* monoclinic ordered SrI₁.₅Br₀.₅ (C2/m): r2SCAN+rVV10 EFG tensor eigenvalue Vzz for Br -1.86 ×10²¹ V/m², EFG asymmetry parameter η at the Br site 0.33, absolute value of the nuclear quadrupole coupling constant of bromine 13.9 MHz, highest Br NQR frequency 7.07 MHz
* monoclinic LaBS₃ (P2₁/m): DFT (r2SCAN) EFG tensor eigenvalue Vzz for La 2.11 ×10²¹ V/m², EFG asymmetry parameter η at the La site 0.65, absolute value of the nuclear quadrupole coupling constant of lanthanum 10.5 MHz, highest La NQR frequency 2.16 MHz, EFG tensor eigenvalue Vzz for B 2.45 ×10²¹ V/m², EFG asymmetry parameter η at the B site 0.01
* ZnAl5S8 (F-43m): DFT (r2SCAN) EFG tensor eigenvalue Vzz for Zn 0.00 ×10²¹ V/m²
* Y6IrTe2 (P-62m): r2SCAN+rVV10 EFG tensor eigenvalue Vzz for Te -8.04 ×10²¹ V/m², EFG asymmetry parameter η at the Te site 0.00
* orthorhombic Hf₅Ru₆Sb (Immm): DFT (r2SCAN) EFG tensor eigenvalue Vzz for Sb 2.19 ×10²¹ V/m², EFG asymmetry parameter η at the Sb site 0.16, absolute value of the nuclear quadrupole coupling constant of antimony 28.8 MHz, highest Sb NQR frequency 8.59 MHz
* TiNiH3 (Cmcm): DFT (r2SCAN) EFG tensor eigenvalue Vzz for Ti 1.89 ×10²¹ V/m², EFG asymmetry parameter η at the Ti site 0.79, absolute value of the nuclear quadrupole coupling constant of titanium 11.3 MHz, highest Ti NQR frequency 2.25 MHz, EFG tensor eigenvalue Vzz for Ni 1.90 ×10²¹ V/m², EFG asymmetry parameter η at the Ni site 0.07
* tetragonal Rh₆In₂C (P4/mmm): DFT (r2SCAN) EFG tensor eigenvalue Vzz for In 0.51 ×10²¹ V/m², EFG asymmetry parameter η at the In site 0.00, absolute value of the nuclear quadrupole coupling constant of indium 9.45 MHz, highest In NQR frequency 1.57 MHz, EFG tensor eigenvalue Vzz for C 0.02 ×10²¹ V/m²
* orthorhombic CH₅FO₄PSc (P2₁2₁2₁): r2SCAN+rVV10 EFG tensor eigenvalue Vzz for P -3.00 ×10²¹ V/m², EFG asymmetry parameter η at the P site 0.34, EFG tensor eigenvalue Vzz for F 3.85 ×10²¹ V/m², EFG asymmetry parameter η at the F site 0.49
* rhombohedral La₃AmZr₄O₁₄ (R3̄m): DFT (r2SCAN) EFG tensor eigenvalue Vzz for La -14.5 ×10²¹ V/m², EFG asymmetry parameter η at the La site 0.02, absolute value of the nuclear quadrupole coupling constant of lanthanum 72.0 MHz, highest La NQR frequency 15.4 MHz
* monoclinic Zr₄Fe₂Ga₅ (P2/m): DFT (r2SCAN) EFG tensor eigenvalue Vzz for Fe 5.16 ×10²¹ V/m², EFG asymmetry parameter η at the Fe site 0.37
* BiInTe (Pnma): r2SCAN+rVV10 EFG tensor eigenvalue Vzz for Bi -13.5 ×10²¹ V/m², EFG asymmetry parameter η at the Bi site 0.26, absolute value of the nuclear quadrupole coupling constant of bismuth 138 MHz, highest Bi NQR frequency 22.8 MHz, EFG tensor eigenvalue Vzz for In -12.4 ×10²¹ V/m², EFG asymmetry parameter η at the In site 0.02
* orthorhombic Y₃Ni₂Ga₉ (Immm): DFT (r2SCAN) EFG tensor eigenvalue Vzz for Ni 1.03 ×10²¹ V/m², EFG asymmetry parameter η at the Ni site 0.78, absolute value of the nuclear quadrupole coupling constant of nickel 4.02 MHz, highest Ni NQR frequency 2.20 MHz
* tetragonal Sr₂CuNSe (P4/mmm): DFT (r2SCAN) EFG tensor eigenvalue Vzz for Sr -14.9 ×10²¹ V/m², EFG asymmetry parameter η at the Sr site 0.37, absolute value of the nuclear quadrupole coupling constant of strontium 110 MHz, highest Sr NQR frequency 18.1 MHz, EFG tensor eigenvalue Vzz for Cu -9.52 ×10²¹ V/m², EFG asymmetry parameter η at the Cu site 0.00
* orthorhombic Ta₃Nb₂B₆ (Cmmm): DFT (r2SCAN) EFG tensor eigenvalue Vzz for Nb 1.94 ×10²¹ V/m², EFG asymmetry parameter η at the Nb site 0.96, absolute value of the nuclear quadrupole coupling constant of niobium 15.0 MHz, highest Nb NQR frequency 2.31 MHz
* monoclinic Co₂Rh₅Pt₅ (C2/m): DFT (r2SCAN) EFG tensor eigenvalue Vzz for Co 4.51 ×10²¹ V/m², EFG asymmetry parameter η at the Co site 0.27, absolute value of the nuclear quadrupole coupling constant of cobalt 45.8 MHz, highest Co NQR frequency 9.75 MHz
* orthorhombic C₁₂H₈N₂O₆S (Pmn2₁): r2SCAN+rVV10 EFG tensor eigenvalue Vzz for N -2.43 ×10²¹ V/m², EFG asymmetry parameter η at the N site 0.05, absolute value of the nuclear quadrupole coupling constant of nitrogen 1.20 MHz, highest N NQR frequency 0.916 MHz, EFG tensor eigenvalue Vzz for S 0.87 ×10²¹ V/m², EFG asymmetry parameter η at the S site 0.31
* monoclinic Y₂Pd₃Ag₄ (C2/m): DFT (r2SCAN) EFG tensor eigenvalue Vzz for Y 2.05 ×10²¹ V/m², EFG asymmetry parameter η at the Y site 0.89
* USbS4 (C2/m): r2SCAN+rVV10 EFG tensor eigenvalue Vzz for Sb 4.87 ×10²¹ V/m², EFG asymmetry parameter η at the Sb site 0.42, absolute value of the nuclear quadrupole coupling constant of antimony 63.9 MHz, highest Sb NQR frequency 18.5 MHz
* hexagonal La₃RhGa₃Sn₂ (P6̄2m): DFT (r2SCAN) EFG tensor eigenvalue Vzz for Ga -8.11 ×10²¹ V/m², EFG asymmetry parameter η at the Ga site 0.17, absolute value of the nuclear quadrupole coupling constant of gallium 33.5 MHz, highest Ga NQR frequency 16.9 MHz, EFG tensor eigenvalue Vzz for Sn -21.7 ×10²¹ V/m², EFG asymmetry parameter η at the Sn site 0.00
* tetragonal CsCd₂Zn₂As₃ (P4mm): r2SCAN+rVV10 EFG tensor eigenvalue Vzz for Zn -4.70 ×10²¹ V/m², EFG asymmetry parameter η at the Zn site 0.32, absolute value of the nuclear quadrupole coupling constant of zinc 13.9 MHz, highest Zn NQR frequency 4.08 MHz
* cubic Eu₃S₄ (I4̄3d): DFT (r2SCAN) EFG tensor eigenvalue Vzz for S 0.13 ×10²¹ V/m², EFG asymmetry parameter η at the S site 0.00, absolute value of the nuclear quadrupole coupling constant of sulfur 0.222 MHz, highest S NQR frequency 0.111 MHz
* tetragonal NbSiTe (P4/nmm): r2SCAN+rVV10 EFG tensor eigenvalue Vzz for Nb -2.23 ×10²¹ V/m², EFG asymmetry parameter η at the Nb site 0.00, absolute value of the nuclear quadrupole coupling constant of niobium 17.3 MHz, highest Nb NQR frequency 2.88 MHz, EFG tensor eigenvalue Vzz for Si -4.64 ×10²¹ V/m², EFG asymmetry parameter η at the Si site 0.00
* triclinic C₁₃H₁₃N₅S (P1̄): r2SCAN+rVV10 EFG tensor eigenvalue Vzz for S 21.3 ×10²¹ V/m², EFG asymmetry parameter η at the S site 0.03, absolute value of the nuclear quadrupole coupling constant of sulfur 35.7 MHz, highest S NQR frequency 17.9 MHz
* tetragonal Ba₂Pt₄Sn₃Bi (P4̄m2): DFT (r2SCAN) EFG tensor eigenvalue Vzz for Ba -2.04 ×10²¹ V/m², EFG asymmetry parameter η at the Ba site 0.53, absolute value of the nuclear quadrupole coupling constant of barium 11.6 MHz, highest Ba NQR frequency 6.08 MHz, EFG tensor eigenvalue Vzz for Bi -36.6 ×10²¹ V/m², EFG asymmetry parameter η at the Bi site 0.00